compound	symmetry	system	method	remark	result
BaZnF4 (barium zinc fluoride)	R-3m, no. 166	-	GGA-PBEsol	-	formation energy -2.88 eV per atom
ZnCdTe2	P3m1, no. 156	(0001)-plane biaxial strain: +0.8%	GGA-PBEsol	-	hole mass (harmonic mean over directions) 0.196 m_e; energy relative to the unstrained cell 0.841 meV/atom; mean in-plane stress, positive in tension 0.636 GPa
SnZrHf2O8	C2/m, no. 12	-	GGA-PBEsol	-	formation energy -3.06 eV per atom
NbMoS4	P-6m2	-0.5% uniaxial strain along [11-20]	PBE+D3(BJ)	-	volume 17.9 Å³ per atom
K6ZnSe4	P63mc	-1.5% biaxial strain in the (0001) plane	r²SCAN	-	strain normal to the (0001) plane 1.595 %
Cu2CdMgO4	Pm, no. 6	-	PET-OMat-S (machine-learned potential)	-	lowest optical phonon at the zone centre (negative if imaginary) 58.09 cm⁻¹
Zr2SrBaO6	Pmm2, no. 25	-	SevenNet-0 (machine-learned potential)	-	energy relative to the I-42m structure 11.74 meV/atom
Co3O4	Fd-3m	-	HSEsol	-	calculated band gap 2.99 eV
AlGaB2N4	Cm, no. 8	(001)-plane biaxial strain: +2.4%	PET-OMAD-S+D3(BJ) (machine-learned potential)	-	energy relative to the unstrained cell 14.46 meV/atom; mean in-plane stress, positive in tension 11.40 GPa
LiBi6Se8	R-3	-	r²SCAN	-	density of states within about 0.4 eV of the Fermi level 0.399 states/eV per atom
zinc-blende tantalum(III) nitride	-	-	PW91	doubtful: it includes the strain energy of another functional's geometry	energy relative to the P-62m structure 495.5 meV/atom
Ti (titanium)	P6/mmm, no. 191	-	r²SCAN	-	density of states within about 0.2 eV of the Fermi level 0.794 states/eV per atom; mean Fermi velocity 2.255 10⁵ m/s